DFT results

Compound & Symmetry & System & Theory & Remark & Work function φ [eV] & lab value \\
\hline
ZrWC2 & P-6m2 & (11-20) surface, 6.2 Å film & DFT-PBEsol & - & 3.79 & - \\
Heusler FeCo₂In & Fm3̄m & (110) surface plane, 8.3 Å film & DFT-PBEsol & - & 4.65 & - \\
NbSSe & P63mc & sheet, 3 layers & DFT-r2SCAN & doubtful & 5.79 & - \\
Li₂AgGe & Fm3̄m & (110) surface plane, 6.6 Å film & DFT-r2SCAN & - & 3.87 & - \\
TiMoGe₂Si₂ & F222 & (110) surface plane, 6.3 Å film & DFT-PBE & - & 4.25 & - \\
NiSi & Pmmn & (001) surface, 18.7 Å film & DFT-PBE & - & 4.66 & NiSi (Pnma): work function 4.82 eV \\
Ni₂SbTe₂ & P6₃/mmc & 2D sheet, 2 layers & DFT (LDA) & - & 4.78 & - \\
PtPdGe2 & Pmn21 & (100) surface, 3.7 Å film & DFT-PBEsol & - & 4.93 & - \\
HfTiSi₄ & F222 & (110) surface plane, 4.2 Å film & DFT-PBE & - & 3.61 & - \\
cobalt aluminide (CoAl) & R3̄m & (112̄0) surface plane, 8.1 Å film & DFT-PBEsol & - & 4.19 & - \\
HfPtSi₂ & Pmc2₁ & (010) surface plane, 13.6 Å film & DFT-PBE & - & 3.41 & - \\
ZrSnSe₄ & P2/m & 2D sheet, 2 layers & PBE+D3(BJ) & - & 5.85 & - \\
RuCo₃Ni₂ & Pmmm & (110) surface plane, 6.1 Å film & DFT-PBEsol & - & 5.19 & - \\
Li₂ZnGe & F4̄3m & (110) surface plane, 4.3 Å film & DFT (LDA) & doubtful & 3.02 & - \\
Pt₂GeSi & Pmn2₁ & (100) surface plane, 7.3 Å film & DFT-PBEsol & - & 4.88 & - \\
monoclinic cobalt monogermanide & C2/m & (100) surface plane, 17.1 Å film & DFT-r2SCAN & - & 4.51 & - \\
indium bismuthide (InBi) & - & slab cut parallel to the (100) plane, about 12 Å thick, with P for the outermost Bi & DFT-PBEsol & - & 4.25 & - \\
CoCuSi₂ & - & slab cut parallel to the (010) plane, about 12 Å thick (on the ordered crystal's own axes) & DFT-r2SCAN & - & 3.97 & - \\
MoPBr & P6₃mc & 2D sheet, 3 layers & DFT (LDA) & doubtful & 5.85 & - \\
ZrSiC2 & P3m1 & (11-20) surface, 8.3 Å film & DFT (LDA) & - & 4.25 & - \\
FePTe₃ & - & neutral P-on-Te antisite defect (P_Te) in a sheet, 30-atom cell & DFT-PBEsol & doubtful & 4.44 & - \\
TiGeSi & C2/c & (001) surface plane, 8.7 Å film & DFT-PBE & - & 3.81 & - \\
Pd2AgSn2 & P3m1 & (11-20) surface, 4.4 Å film & DFT-PBEsol & - & 4.63 & - \\
CoPdGe2 & P21 & (100) surface, 4.8 Å film & DFT-PBE & - & 4.63 & - \\